r²SCAN run on hexagonal RbSnBi(20-21) (space group P6_3mc, no. 186) (remark: perhaps lowered by a distortion) finished: surface energy γ = 0.38 J/m2
r2SCAN+rVV10 run on BiSn3Te2 (space group P-3m1), (0001) surface finished: surface energy γ = 0.24 J/m2
r²SCAN run on orthorhombic In18O19(013) (space group Imm2, no. 44) finished: surface energy γ = 0.70 J/m2
r²SCAN run on Li2NiSi (space group F-43m), (331) surface, no spin finished: surface energy γ = 1.03 J/m2
r²SCAN run on monoclinic In3Se2S2(10-1) (space group C2/m, no. 12) finished: surface energy γ = 0.26 J/m2
GGA-PBEsol run on hexagonal Nb4BAs3(11-21) (space group P6_3/mmc, no. 194) finished: surface energy γ = 2.59 J/m2
r²SCAN run on tetragonal MgZn3Se4(110) (space group I-42m, no. 121) finished: surface energy γ = 0.45 J/m2
r²SCAN run on tetragonal KCu4Se3(103) (space group P4/mmm, no. 123) (remark: perhaps lowered by a distortion) finished: surface energy γ = 0.26 J/m2
r²SCAN run on SrZn2N2 (space group P-3m1), (01-11) surface finished: surface energy γ = 0.71 J/m2
r²SCAN run on orthorhombic Pt5Ga3(110) (space group Cmmm, no. 65), another cut finished: surface energy γ = 1.34 J/m2
r²SCAN run on monoclinic Mn4GeSi3(101) (space group Pm, no. 6) finished: surface energy γ = 1.47 J/m2
r²SCAN run on orthorhombic Rb2SnTe4(011) (space group Pnma, no. 62) (remark: perhaps lowered by a distortion) finished: surface energy γ = 0.21 J/m2
r2SCAN+rVV10 run on cubic CoSbS(210) (space group P2_13, no. 198), no spin finished: surface energy γ = 1.28 J/m2
r2SCAN+rVV10 run on monoclinic CsWOF6(201) (space group Cm, no. 8) (remark: may be polar) finished: surface energy γ = 0.29 J/m2
r2SCAN+rVV10 run on trigonal CsKZn2As2(0001) (space group P-3m1, no. 164) finished: surface energy γ = 0.48 J/m2
r2SCAN+rVV10 run on S (space group R-3), (3-1-21) surface finished: surface energy γ = 0.18 J/m2
r²SCAN run on hexagonal NbSi2(11-20) finished: surface energy γ = 2.18 J/m2
r²SCAN run on hexagonal SrMg2N2(10-10) (space group P6_3/mmc, no. 194) (remark: may be polar) finished: surface energy γ = 1.91 J/m2
r²SCAN run on orthorhombic Co4Cr2O9(111) (space group Pbcn, no. 60) finished: surface energy γ = 1.85 J/m2
r2SCAN+rVV10 run on triclinic TlBi3Te2I6(001) (space group P-1, no. 2) finished: surface energy γ = 0.10 J/m2
GGA-PBEsol run on tetragonal SrPd2Al2(105) (space group I4/mmm, no. 139) finished: surface energy γ = 1.00 J/m2
r²SCAN run on Cu2InBS4 (space group I-4), (112) surface (remark: may be polar) finished: surface energy γ = 0.59 J/m2
r²SCAN run on tetragonal Ta3Tc(101) (space group P4/mmm, no. 123) finished: surface energy γ = 3.14 J/m2
r2SCAN+rVV10 run on orthorhombic Ta2As(110) (space group Pnnm, no. 58) finished: surface energy γ = 2.23 J/m2